{"formula": "ZnSnO3 (001) surface", "sg": "C2/m, No. 12", "case": "t_film = 17.6 Å", "xc": "r2SCAN", "surface energy γ [J/m^2]": 0.8}
{"formula": "orthorhombic tridymite (SiO2)", "sg": "C2221, No. 20", "case": "(110) surface plane, t_film = 13.2 Å", "xc": "LDA", "remark": "doubtful: it includes the strain energy of another functional's geometry", "surface energy γ [J/m^2]": 1.9, "expt.": "SiO2 (phase not stated): mean surface energy = 0.3 J/m²"}
{"formula": "rock-salt ScN", "sg": "Fm-3m", "case": "(001) surface, 11.2 Å film", "xc": "SevenNet-0 (machine-learned potential)", "surface energy γ [J/m^2]": 1.1}
{"formula": "Li2AgP", "sg": "P63/mmc", "case": "(0001) surface, 15.2 Å film", "xc": "PBEsol", "surface energy γ [J/m^2]": 0.5}
{"formula": "Ag2O3", "sg": "Fdd2", "case": "(010) surface, 12.9 Å film", "xc": "PBE+D4", "remark": "doubtful: it includes the strain energy of another functional's geometry", "surface energy γ [J/m^2]": 1.3}
{"formula": "PdNi2 (10-10) surface", "sg": "P-3m1, No. 164", "case": "t_film = 6.9 Å", "xc": "MACE-MPA-0 (machine-learned potential)", "surface energy γ [J/m^2]": 1.8}
{"formula": "MgSnAs2", "sg": "R3m", "case": "(11-20) surface, 8.6 Å film", "xc": "PBEsol", "surface energy γ [J/m^2]": 0.5}
{"formula": "B3As2Sb (100) surface", "sg": "Imm2, No. 44", "case": "t_film = 5.2 Å", "xc": "revPBE", "remark": "doubtful: it includes the strain energy of another functional's geometry", "surface energy γ [J/m^2]": 1.2}
{"formula": "TaVC (11-20) surface", "sg": "P3m1, No. 156", "case": "t_film = 4.5 Å", "xc": "PBEsol", "surface energy γ [J/m^2]": 3.6}
{"formula": "TaNbC (11-20) surface", "sg": "P3m1, No. 156", "case": "t_film = 6.2 Å", "xc": "r2SCAN", "surface energy γ [J/m^2]": 3.5}
{"formula": "W3Mo (0001) surface", "sg": "R-3m, No. 166", "case": "t_film = 4.6 Å", "xc": "PBEsol", "remark": "doubtful: it includes the strain energy of another functional's geometry", "surface energy γ [J/m^2]": 3.7}
{"formula": "Hf2S (10-10) surface", "sg": "P63/mmc, No. 194", "case": "t_film = 8.8 Å", "xc": "PBE", "surface energy γ [J/m^2]": 2.0}
{"formula": "BaZn2P2 (101) surface", "sg": "I4/mmm, No. 139", "case": "t_film = 7.6 Å", "xc": "PBEsol", "surface energy γ [J/m^2]": 0.7}
{"formula": "PdNiSi", "sg": "P-62m", "case": "(10-10) surface, 21.2 Å film", "xc": "r2SCAN", "remark": "doubtful: it includes the strain energy of another functional's geometry", "surface energy γ [J/m^2]": 1.9}
{"formula": "KNaTe", "sg": "Pnma", "case": "(001) surface, 9.4 Å film", "xc": "PBE", "surface energy γ [J/m^2]": 0.3}
{"formula": "AuAg (11-20) surface", "sg": "R-3m, No. 166", "case": "t_film = 7.3 Å", "xc": "PW91", "remark": "doubtful: it includes the strain energy of another functional's geometry", "surface energy γ [J/m^2]": 0.9}
{"formula": "NaGe2N3 (110) surface", "sg": "Cmc21, No. 36", "case": "t_film = 15.1 Å", "xc": "PET-OMat-S (machine-learned potential)", "surface energy γ [J/m^2]": 1.1}
{"formula": "LaRhSi3 (100) surface", "sg": "I4mm, No. 107", "case": "t_film = 4.2 Å", "xc": "r2SCAN", "remark": "doubtful: it includes the strain energy of another functional's geometry", "surface energy γ [J/m^2]": 1.3}
{"formula": "wolframite-type MnWO4 (001) surface", "case": "t_film = 7.5 Å", "xc": "PBEsol", "surface energy γ [J/m^2]": 1.2}
{"formula": "LaLuCO (11-20) surface", "sg": "R3m, No. 160", "case": "t_film = 5.3 Å", "xc": "MACE-MPA-0 (machine-learned potential)", "surface energy γ [J/m^2]": 1.4}
{"formula": "B1 RbF (001) surface", "case": "t_film = 5.7 Å", "xc": "r2SCAN", "surface energy γ [J/m^2]": 0.2}
{"formula": "FeCo2Se4 (001) surface", "sg": "C2/m, No. 12", "case": "t_film = 10.7 Å", "xc": "PBE", "surface energy γ [J/m^2]": 0.9}
{"formula": "Ga2AlAsSb2 (11-20) surface", "sg": "P3m1, No. 156", "case": "t_film = 4.2 Å", "xc": "SCAN", "remark": "doubtful: it includes the strain energy of another functional's geometry", "surface energy γ [J/m^2]": 0.5}
{"formula": "ZnSiN2", "sg": "R3m", "case": "(11-20) surface, 9.2 Å film", "xc": "PET-OMAD-S (machine-learned potential)", "surface energy γ [J/m^2]": 1.2}